Computed values

## CaScTaPt₂ (I-4m2)
GGA-PBEsol results
basal-plane ρλ: 22.59 10⁻¹⁶ Ω m²
out-of-plane (c-axis) ρλ product: 21.54 10⁻¹⁶ Ω m²
polycrystalline Poisson's ratio ν (Hill average): 0.353
polycrystalline longitudinal sound velocity: 4.155 km/s
transverse acoustic velocity v_T in polycrystalline form: 1.980 km/s
Debye temperature from elastic constants: 239.8 K

## Sn₂GeSi₉ (P3m1), uniaxial strain ε = +2.4% along [0001]
r²SCAN results
lattice parameter a: 3.953 Å
cell length c: 20.29 Å
calculated density: 3.404 g cm⁻³
average distance from each atom to its closest neighbor: 2.431 Å
d_min(Sn–first shell): 2.522 Å
distance from tin to the furthest atom in its first coordination sphere: 2.649 Å

## In₂PSb (Cm)
GGA-PBEsol results
formation energy: -0.11 eV/atom

## V₃NbC₂N₂ (Pmm2)
PBEsol+SOC results
D(E) averaged from about 0.2 eV below to about 0.2 eV above E_F: 0.691 states/eV per atom
maximum site-projected spin moment: 0.151 Bohr magnetons
maximum absolute m_orb over all atomic sites: 0.001 Bohr magnetons

## PbAl2Si2O8 (P-3)
r²SCAN+rVV10 results
V/N: 13.7 A^3/atom

## Sr₃BaS₄ (P4/mmm)
MACE-MPA-0+D3(BJ) (machine-learned potential) results
bulk modulus B: 48 GPa

## In₂SSe₂ (Imm2)
r²SCAN results
theoretical energy gap: 1.20 eV

## NiCuSn (I4/mmm)
PET-OMAD-S (machine-learned potential) results
G_VRH: 47.10 GPa
VRH-averaged elastic modulus E: 126.0 GPa
elastic modulus C11: 163.8 GPa
elastic modulus C12: 110.9 GPa
elastic modulus C13: 108.7 GPa
elastic modulus C33: 181.4 GPa

## NaLuPoTe (P3m1), SL with (m, n) = (3, 3)
DD-r²SCANH results
theoretical energy gap: 1.86 eV

## Rb₂MgSiO₄ (I-42m)
mBJ results
remark: doubtful
hole eff. mass (directional harmonic avg.): 6.768 m_0

## BaScTe2F (P4/mmm)
GGA-PBEsol results
elastic modulus C44: 26.11 GPa
polycrystalline Poisson's ratio ν (Hill average): 0.252
polycrystalline longitudinal sound velocity: 4.212 km/s
transverse acoustic velocity v_T in polycrystalline form: 2.426 km/s
Debye temperature from elastic constants: 266.2 K

## ZrSnO₄ (P-42₁m), SL with (m, n) = (2, 2)
GGA-PBEsol results
orientation-averaged phonon thermal conductivity at 300 K: 16.84 W/m·K
300 K lattice thermal conductivity (LTC) transverse to the c axis: 15.74 W/m·K
c-axis component of the lattice thermal conductivity tensor at 300 K: 19.03 W/m·K
mean phonon thermal conductivity κ_ph at 300 K, excluding phonon-isotope scattering: 17.16 W/m·K